Calculated properties

Calculations on Ti5Te4 (I4/m) with DFT-r2SCAN yield a bulk modulus of 40 GPa.
With DFT-r2SCAN, we obtain for monoclinic Al₁₁PtMg₁₇ (Cm, #8) a bulk modulus of 58 GPa.